crystal & symmetry & theory & remark & energy of mixing from W and In in the Im-3m structure [meV/atom] \\
\hline
WIn$_{3}$ & Fm$\bar{3}$m, cubic & PET-MAD-S 1.6 (machine-learned potential) & doubtful: the cell and its end members may not have kept one structure & 848.5 \\